At the DFT-PBEsol level, a vanadium-on-nickel substitution in D019 InNi₃ (1 in 18) shows a substitution energy of -0.10 eV. According to rVV10, a mercury-on-gallium substitution (HgGa) in GaS (gallium(II) sulfide) in #166 (1 in 14) has a substitution energy of 1.71 eV. At the DFT-r2SCAN level, Zn substituting for Ga (site 2 of 3) in Ga7AlAs8 in Fmm2 (1 in 14) (remark: doubtful) shows a substitution energy of 0.71 eV. According to DFT-HSE06, a chlorine-on-antimony substitution (ClSb) in AlSb (aluminum antimonide) (1 in 16) has a substitution energy of 2.03 eV. At the r²SCAN+D3(BJ) level, a selenium-on-tellurium substitution (SeTe) in BeTe (beryllium telluride) in #166 (1 in 26) shows a substitution energy of -0.85 eV. At the SOGGA level, Zn substituting for Cu in stannite Cu2HgSnSe4 in I-42m (1 in 8) (remark: doubtful: it includes the strain energy of another functional's geometry) shows a substitution energy of -0.30 eV. At the DFT (LDA) level, Al substituting for Ta in KTaO3 in Pm-3m (1 in 8) (remark: doubtful: it includes the strain energy of another functional's geometry) shows a substitution energy of 5.32 eV. According to DFT-r2SCAN, In substituting for Si in Cu2ZnSiSe4 in Pmn21 (1 in 4) has a substitution energy of -0.16 eV. At the TM level, a cadmium-on-aluminum substitution (CdAl) in Al₂Pt₄LaMg in #166 (1 in 8) (remark: doubtful: it includes the strain energy of another functional's geometry) shows a substitution energy of 1.48 eV. According to r²SCAN+SOC, a zinc-on-indium substitution (ZnIn) in InHgCl in #139 (1 in 10) (remark: doubtful: it includes the strain energy of another functional's geometry) has a substitution energy of 0.92 eV. At the r²SCAN+rVV10 level, a bromine-on-tellurium substitution (BrTe) (site 2 of 7) in Pd₃HfTe₇Se in #156 (1 in 21) shows a substitution energy of -0.59 eV. At the r²SCAN+D3(BJ) level, a sulfur-on-oxygen substitution (SO) in BaH₄O₂Br₂ in #15 (1 in 16) shows a substitution energy of 3.20 eV.